[DD-RSH-CAM with spin-orbit coupling] triclinic BaSbSe2F (No. 2): calculated lowest direct band-to-band transition energy minus band gap in DD-RSH-CAM = 0.24 eV
[DD-RSH-CAM with spin-orbit coupling] monoclinic Ca2HfO4 (No. 12): calculated lowest direct band-to-band transition energy minus band gap in DD-RSH-CAM = 0.00 eV
[DD-RSH-CAM with spin-orbit coupling] tetragonal SrLa2Se4 (No. 122): calculated lowest direct band-to-band transition energy minus band gap in DD-RSH-CAM = 0.00 eV
[DD-RSH-CAM with spin-orbit coupling] rhombohedral ZnInAsSe (No. 160): calculated lowest direct band-to-band transition energy minus band gap in DD-RSH-CAM = 0.00 eV
[DD-RSH-CAM with spin-orbit coupling] germanium (Ge): calculated lowest direct band-to-band transition energy minus band gap in DD-RSH-CAM = 0.12 eV
[DD-RSH-CAM with spin-orbit coupling] icosahedral boron arsenide (B6As): calculated lowest direct band-to-band transition energy minus band gap in DD-RSH-CAM = 0.21 eV
[DD-RSH-CAM with spin-orbit coupling] rhombohedral La4Ti2SnO12 (No. 148): calculated lowest direct band-to-band transition energy minus band gap in DD-RSH-CAM = 0.00 eV
[DD-RSH-CAM with spin-orbit coupling] cotunnite hafnium oxide: calculated lowest direct band-to-band transition energy minus band gap in DD-RSH-CAM = 0.00 eV
[DD-RSH-CAM with spin-orbit coupling] orthorhombic KCu2VS4 (No. 40): calculated lowest direct band-to-band transition energy minus band gap in DD-RSH-CAM = 0.01 eV
[DD-RSH-CAM with spin-orbit coupling] monoclinic Ca2Zr3O8 (No. 12): calculated lowest direct band-to-band transition energy minus band gap in DD-RSH-CAM = 0.11 eV
[DD-RSH-CAM with spin-orbit coupling] tetragonal ordered BeTe0.75Se0.25 (No. 115): calculated lowest direct band-to-band transition energy minus band gap in DD-RSH-CAM = 0.00 eV
[DD-RSH-CAM with spin-orbit coupling] orthorhombic Y3GaO6 (No. 36): calculated lowest direct band-to-band transition energy minus band gap in DD-RSH-CAM = 0.11 eV
[DD-RSH-CAM with spin-orbit coupling] trigonal InGeO3 (No. 162): calculated lowest direct band-to-band transition energy minus band gap in DD-RSH-CAM = 0.28 eV
[DD-RSH-CAM with spin-orbit coupling] MgHfN2 (R-3m): calculated lowest direct band-to-band transition energy minus band gap in DD-RSH-CAM = 1.20 eV
[DD-RSH-CAM with spin-orbit coupling] tetragonal BeGeAs2 (No. 122): calculated lowest direct band-to-band transition energy minus band gap in DD-RSH-CAM = 0.37 eV
[DD-RSH-CAM with spin-orbit coupling] tetragonal BeIn2Te4 (No. 82): calculated lowest direct band-to-band transition energy minus band gap in DD-RSH-CAM = 0.00 eV
[DD-RSH-CAM with spin-orbit coupling] rhombohedral La3YS6 (No. 148): calculated lowest direct band-to-band transition energy minus band gap in DD-RSH-CAM = 0.00 eV
[DD-RSH-CAM with spin-orbit coupling] ilmenite cadmium metastannate (No. 148): calculated lowest direct band-to-band transition energy minus band gap in DD-RSH-CAM = 0.04 eV
[DD-RSH-CAM] AlF3 (Cmcm): calculated lowest direct band-to-band transition energy minus band gap in DD-RSH-CAM = 0.00 eV
[DD-RSH-CAM with spin-orbit coupling] orthorhombic KCu2NbSe4 (No. 40): calculated lowest direct band-to-band transition energy minus band gap in DD-RSH-CAM = 0.05 eV
[DD-RSH-CAM with spin-orbit coupling] rhombohedral ordered ZnTe0.25Se0.75 (No. 160): calculated lowest direct band-to-band transition energy minus band gap in DD-RSH-CAM = 0.00 eV
[DD-RSH-CAM with spin-orbit coupling] rhombohedral Cs2LiAl3F12 (No. 166): calculated lowest direct band-to-band transition energy minus band gap in DD-RSH-CAM = 0.00 eV
[DD-RSH-CAM] orthorhombic lithium oxide (Li2O) (No. 62): calculated lowest direct band-to-band transition energy minus band gap in DD-RSH-CAM = 0.00 eV
[DD-RSH-CAM with spin-orbit coupling] AgReO4 (I41/a): calculated lowest direct band-to-band transition energy minus band gap in DD-RSH-CAM = 0.15 eV